First-principles data

Task: estimate the DFT-PBE result for palladium substituting for platinum (next to 3 Co, 3 Ir and 6 Pt) in IrCo2Pt3 (P-3m1) (with 8.33% palladium).
Answer: DOS near EF (about ±0.4 eV) 1.206 states/eV per atom, spin polarization near EF -34.49 %, total magnetization of the cell 17.19 μ_B and maximum atom-resolved spin moment 1.876 μ_B

Task: estimate the DFT-PBEsol result for phosphorus substituting for carbon in Zr2CS MAX phase (1 out of 8).
Answer: DOS near EF (about ±0.4 eV) 0.253 states/eV per atom

Task: estimate the rVV10 result for iron substituting for molybdenum (site 1 of 2) in Mo2V2SeTe7 (P3m1) (with 25% iron).
Answer: DOS near EF (about ±0.4 eV) 0.453 states/eV per atom, spin polarization near EF -12.70 %, total magnetization of the cell 5.249 μ_B and maximum atom-resolved spin moment 1.778 μ_B

Task: estimate the PBE+D3(BJ) result for a neutral vanadium monovacancy in MoVS3Se (P3m1) (supercell of 24 atoms).
Answer: DOS near EF (about ±0.4 eV) 0.365 states/eV per atom, total magnetization of the cell 0.000 μ_B and maximum atom-resolved spin moment 0.000 μ_B

Task: estimate the DFT-PBE result for a neutral zirconium monovacancy (next to 4 C and 2 N) in Zr2CN (P4/mmm) (supercell of 32 atoms).
Answer: DOS near EF (about ±0.4 eV) 0.237 states/eV per atom

Q: What does DFT-PBEsol give for fluorine substituting for nitrogen in Ti4C3N (Pm-3m) (1 out of 4)?
A: The DOS near EF (about ±0.4 eV) is 0.275 states/eV per atom.

Q: What does DFT-PBEsol give for a neutral nitrogen monovacancy in ZrN (P63/mmc) (biaxial ε∥ = +1.5% on (0001), 36 atoms/cell)?
A: The DOS near EF (about ±0.4 eV) is 0.281 states/eV per atom.

Q: What does DFT (LDA) give for boron substituting for carbon in rock salt NbC (Fm-3m) (1 out of 16)?
A: The DOS near EF (about ±0.4 eV) is 0.366 states/eV per atom.

Task: estimate the DFT-PBEsol result for VZrCN (P3m1).
Answer: DOS near EF (about ±0.4 eV) 0.676 states/eV per atom, spin polarization near EF -1.59 % and maximum atom-resolved spin moment 0.334 μ_B

Task: estimate the PW91 result for Nb4C5 (I4/m).
Answer: DOS near EF (about ±0.4 eV) 0.399 states/eV per atom

Q: What does DFT (LDA) give for selenium substituting for sulfur in Co3S4 (Fd-3m) (with 12.5% selenium)?
A: The DOS near EF (about ±0.4 eV) is 0.514 states/eV per atom.

Task: estimate the DFT (LDA) result for AgCuAl6 (P4/mmm).
Answer: DOS near EF (about ±0.4 eV) 0.350 states/eV per atom

Task: estimate the DFT (LDA) result for pyrite-type PdSe2.
Answer: DOS near EF (about ±0.4 eV) 0.570 states/eV per atom

Task: estimate the DFT-PBEsol result for a neutral Li-on-Al antisite in LiAl (R-3m) (under +2% of biaxial strain in the (111) plane, 32-atom cell).
Answer: DOS near EF (about ±0.4 eV) 0.174 states/eV per atom

Task: estimate the DFT-r2SCAN result for GaB5Sb3As3 (Cm).
Answer: DOS near EF (about ±0.4 eV) 0.051 states/eV per atom and ΔE_mix vs. Cm GaB5As6 and Cm GaB5Sb6 72.22 meV atom⁻¹

Task: estimate the optB88-vdW result for ZrVC2 (R-3m).
Answer: DOS near EF (about ±0.4 eV) 0.430 states/eV per atom

Q: What does LAK give for a neutral C interstitial in fcc Ir (Fm-3m) (27-atom cell) (remark: doubtful: the average over energy may be far from the value at the Fermi level itself, and can even change the other way)?
A: The DOS near EF (about ±0.4 eV) is 0.837 states/eV per atom.

Task: estimate the r²SCAN+SOC result for HfZr2N3 (P2/m).
Answer: DOS near EF (about ±0.4 eV) 0.309 states/eV per atom

Task: estimate the DFT-PBEsol result for oxygen substituting for phosphorus (site 2 of 3) in Ti6CP5 (P2/m) (with 20% oxygen).
Answer: DOS near EF (about ±0.4 eV) 0.572 states/eV per atom

Task: estimate the DFT-PBE result for a neutral Ti vacancy in TaTiCN (P4/mmm) (32-atom cell).
Answer: DOS near EF (about ±0.4 eV) 0.336 states/eV per atom

Q: What does DFT-PBE give for lead substituting for indium in a sheet of InGaSe3 (with 25% lead)?
A: The DOS near EF (about ±0.4 eV) is 0.135 states/eV per atom.

Q: What does PW91 give for ordered ZrSi1.5Ge0.5 (Pm)?
A: The DOS near EF (about ±0.4 eV) is 0.265 states/eV per atom and the ΔE_mix vs. Cmcm ZrGe2 and Cmcm ZrSi2 is 7.291 meV atom⁻¹.

Q: What does DFT-PBEsol give for Ba3Ac (P63/mmc)?
A: The DOS near EF (about ±0.4 eV) is 1.685 states/eV per atom.

Q: What does DFT-PBE give for hafnium substituting for tantalum in C15 TaV2 (1 out of 8) (remark: doubtful)?
A: The DOS near EF (about ±0.4 eV) is 1.145 states/eV per atom.

Q: What does DFT-r2SCAN give for Si6C5Ge (Cm)?
A: The DOS near EF (about ±0.4 eV) is 0.092 states/eV per atom.

Q: What does DFT-r2SCAN give for a neutral Cu interstitial in InGaNAs (P3m1) (36-atom cell)?
A: The DOS near EF (about ±0.4 eV) is 0.065 states/eV per atom.

Q: What does DFT-PBEsol give for Hf2TaNb2CN4 (Cm)?
A: The DOS near EF (about ±0.4 eV) is 0.346 states/eV per atom.

Q: What does DFT-PBEsol give for tantalum substituting for titanium in inverse perovskite Ti3InC (with 16.7% tantalum)?
A: The DOS near EF (about ±0.4 eV) is 0.751 states/eV per atom.

Q: What does DFT-PBEsol give for arsenic substituting for carbon in In4CN3 (Pm-3m) (1 out of 4)?
A: The DOS near EF (about ±0.4 eV) is 0.302 states/eV per atom.

Task: estimate the revPBE result for antimony substituting for tin (next to 6 As) in ordered SnAs0.75P0.25 (Pm-3m) (1 out of 16).
Answer: DOS near EF (about ±0.4 eV) 0.354 states/eV per atom

Q: What does DFT-r2SCAN give for Fe2Co3PdNi2 (Pmmm)?
A: The DOS near EF (about ±0.4 eV) is 0.695 states/eV per atom, the spin polarization near EF is -62.09 % and the maximum atom-resolved spin moment is 3.087 μ_B.

Q: What does DFT-PBE give for TaSiC2 (P3m1) (at a (0001) biaxial strain of +1.5%, indices referred to the ordered structure's axes)?
A: The DOS near EF (about ±0.4 eV) is 0.245 states/eV per atom.